Simulation summary

HISS run on regular Si atom (as a self-trapping site) near the interface of HfO2/SiO2 on Si(001) (model 2), second SiO2/HfO2 interface (3), 1.6 Å into the amorphous SiO2, at a site bonded to 4 O (remark: one site in one model; shallow levels aren't counted) finished: stable charge across the gap of Si = 0.00 e
HSE06 at r²SCAN's lattice run on bixbyite Y2O3, (Zr_{Y}–O_{i}) defect complex, charge -1, C1 symmetry, local vibrational mode: the 2nd highest of 3 (remark: its lab check passed, but had no case like this; may lie within the host's longitudinal optical band) finished: harmonic wavenumber = 635 cm-1
r²SCAN on HSE06 geometries run on monoclinic HfO2 (P21/c), S on O's site next to Sr on Hf's site, charge +1, spin 1/2, on the O site with 3 Hf at a mean 2.08 Å, about C1 symmetry, nucleus: O with 4 Hf at 2.12 to 2.28 Å, 2.8 Å from the atom with the most spin (remark: this charge is never the stable one; in a test radical the isotropic part was over 25% off the all-electron value) finished: isotropic ¹⁷O hyperfine coupling a = -5.41 MHz, axial ¹⁷O hyperfine coupling b (A∥ = a + 2b) = -2.48 MHz
RPBE//r²SCAN+rVV10 run on otherwise adsorbate-free Ge(001)-2×1 at −1.5% in-plane strain, reaction SiH2Cl* → SiHCl* + H* (decomposition of an adsorbed fragment; the group's H moves to a surface Ge atom that is three or more bonds from its site, and its Si atom bonds to a surface Ge atom that is two bonds from its site) at the two atoms of one dimer (Ge-SiH2Cl and Ge-Cl), 2.48 nm² surface cell (remark: not checked against measurements; the reference surface relaxed to a lower form; the surface rearranged as it relaxed) finished: reaction energy (to the product, at the best site found) = -0.10 eV
HISS run on O interstitial in amorphous In-Ga-Zn-O (In:Ga:Zn = 2:3:1), site adopting a peroxide structure at charge 0, where one O sits 1.90 Å from Ga and 2.16 Å from In, and the other 1.94 Å from Ga and 2.18 Å from Zn, electron chemical potential at the CBM, energies relative to ½O2 (remark: a learned potential made the glass; not checked against measurements, and a related check on crystals missed; one site in one model) finished: formation energy (charge 0) = 0.90 eV
r²SCAN+rVV10 on rev-vdW-DF2 geometries run on bare Co(0001), ordered monolayer of the phosphonic acid C18H39O3P (R-PO(OH)2 → RPO3H* + ½ H2, R = octadecyl), 4.76 molecules per nm², 1 per cell (remark: not checked against measurements) finished: reaction energy per molecule (from the uncoated surface and the gas, negative if favourable) = -3.27 eV, work function of the uncoated surface = 5.12 eV
PW6B95-D3(BJ)//ωB97X-D3(BJ) run on pre-reactive complex for gas-phase ligand exchange between WH2F4 and AlH3 to form WH3F3 and AlH2F, singlet state (remark: not checked against measurements) finished: enthalpy at 298 K relative to the separated reactants = -115.9 kJ/mol
r²SCAN-D4//ωB97X-D3(BJ) run on prereactive complex in the gas-phase abstraction reaction of Ta(CH3)3Cl2 with GeH3 forming Ta(CH3)3Cl and GeH3Cl, multiplicity = 2 (remark: not checked against measurements; strong spin-orbit coupling is left out) finished: enthalpy at 298 K relative to the separated reactants = -8.3 kJ/mol
RPBE on r²SCAN geometries run on Hf-site Nb in amorphous Hf41Si11N48, mean of the per-site values (remark: not checked against measurements; a learned potential made the glass; the electronic state varies in some hops; sites were chosen for an easy hop of the host's atom) finished: barrier to hop into a neighbouring Hf vacancy = 1.57 eV, activation energy of the vacancy hop relative to Hf's own (barrier difference less binding) = 0.20 eV
r²SCAN on HSE06 geometries run on low quartz (SiO2), Tc_{Si} defect, charge 0, spin 1/2, about C2 symmetry, nucleus: O with 2 Si at 1.61 to 1.62 Å, 3.44 Å from the atom with the most spin, mean of 2 alike (remark: the ground state is unsure; in a test radical the isotropic part was over 25% off the all-electron value) finished: isotropic ¹⁷O hyperfine coupling a = -0.40 MHz, axial ¹⁷O hyperfine coupling b (A∥ = a + 2b) = -0.28 MHz
ωB97M-V/C-PCM//B3LYP-D4 run on the aqueous cleavage of the Si-Si bond of SiHF-Si on an edge of a ten-atom cage cut from silicon and capped with H, as on a (100) face (a cluster model of silicon) by water (helped by H3PO4), 3 further explicit waters, etchant at 1 mol/L, an alternative to the lowest path found, associative path (remark: this method missed its lab check) finished: Gibbs energy barrier at 25 °C (largest rise from the reactants or any minimum reached first) = 113.5 kJ/mol
LAK on r²SCAN geometries run on amorphous In2O3 (a-In2O3), O atom (bonded to 4 In at 2.10 to 2.23 Å), sample 7, generated by quenching, no defect introduced (remark: such values missed their lab check; a learned potential made the glass) finished: quadrupole coupling C_Q of ¹⁷O = 4.20 MHz